Within r2SCAN+rVV10, Cr1 S4 Sb1 (C2/m) is found to have an electrons per atom (filled shells, Cr 3d) of 4.7, a band centre from the valence band top (filled shells, Cr 3d) of -2.00 eV, an electrons per atom (filled shells, Sb 5s) of 1.4, a band centre from the valence band top (filled shells, Sb 5s) of -10.31 eV, an electrons per atom (filled shells, Sb 5p) of 2.4 and an electrons per atom (filled shells, S 3p) of 4.5.

Within r2SCAN, Ho1 La1 Pd1 Se3 (P2_1/m) is found to have an electrons per atom (filled shells, Se 4p) of 4.6 and a band centre from the valence band top (filled shells, Se 4p) of -3.38 eV.

Mo5 W1 (C2/m) was studied in r2SCAN, where its electrons per atom (filled shells, W 5d) equals 4.8, its band centre from the Fermi level (filled shells, W 5d) equals -3.06 eV, its electrons per atom (filled shells, Mo 4d) equals 5.2 and its band centre from the Fermi level (filled shells, Mo 4d) equals -3.02 eV.

Within r2SCAN, ZrTi2Al (Amm2) is found to have an electrons per atom (filled shells, Zr 4d) of 3.3, a band centre from the Fermi level (filled shells, Zr 4d) of -1.58 eV, an electrons per atom (filled shells, Ti 3d) of 2.9, a band centre from the Fermi level (filled shells, Ti 3d) of -1.14 eV, an electrons per atom (filled shells, Al 3p) of 2.5 and a band centre from the Fermi level (filled shells, Al 3p) of -2.30 eV.

Within r2SCAN+rVV10, C13H10I2N2O (C2/c) is found to have an electrons per atom (filled shells, N 2p) of 3.7, a band centre from the valence band top (filled shells, N 2p) of -5.86 eV, an electrons per atom (filled shells, I 5p) of 4.9 and a band centre from the valence band top (filled shells, I 5p) of -1.70 eV.

FrZnAmSe3 (Cmcm) was studied in r2SCAN+rVV10, where its electrons per atom (filled shells, Zn 3d) equals 10, its band centre from the Fermi level (filled shells, Zn 3d) equals -7.09 eV, its electrons per atom (filled shells, Am 6d) equals 2.1, its electrons per atom (filled shells, Am 5f) equals 6.4, its band centre from the Fermi level (filled shells, Am 5f) equals -0.87 eV and its electrons per atom (filled shells, Se 4p) equals 4.8.

Zn2P4O12·8H2O (P-1) was studied in r2SCAN, where its electrons per atom (filled shells, Zn 3d) equals 10, its band centre from the valence band top (filled shells, Zn 3d) equals -2.97 eV, its electrons per atom (filled shells, H 1s) equals 0.4, its band centre from the valence band top (filled shells, H 1s) equals -6.48 eV, its electrons per atom (filled shells, P 3p) equals 1.1 and its band centre from the valence band top (filled shells, P 3p) equals -5.72 eV.

NaCmCl4 (P-1) was studied in r2SCAN+rVV10, where its electrons per atom (filled shells, Cm 6d) equals 1.7, its electrons per atom (filled shells, Cm 5f) equals 7.1, its band centre from the valence band top (filled shells, Cm 5f) equals -1.24 eV, its electrons per atom (filled shells, Cl 3p) equals 5.5 and its band centre from the valence band top (filled shells, Cl 3p) equals -1.51 eV.